Simulation summary

1. TlTbP2Se6 in P21: r2SCAN+rVV10 elastic tensor component C11 59.5 GPa, elastic tensor component C12 21.4 GPa, elastic tensor component C13 19.2 GPa, elastic tensor component C22 48.7 GPa, elastic tensor component C23 22.6 GPa, elastic tensor component C33 37.4 GPa
2. MnNb3O6 in C2/m: r2SCAN+U elastic tensor component C46 31.9 GPa
3. BaCa2S3 in P-3m1: r2SCAN+rVV10 elastic tensor component C11 97.1 GPa, elastic tensor component C12 30.2 GPa, elastic tensor component C13 37.9 GPa, elastic tensor component C33 99.4 GPa, elastic tensor component C44 44.9 GPa, elastic tensor component C14 11.0 GPa
4. SrLa2Mn2O7 in I4mm: r2SCAN+U elastic tensor component C11 268 GPa, elastic tensor component C12 89.6 GPa, elastic tensor component C13 105 GPa, elastic tensor component C33 257 GPa, elastic tensor component C44 79.9 GPa, elastic tensor component C66 81.2 GPa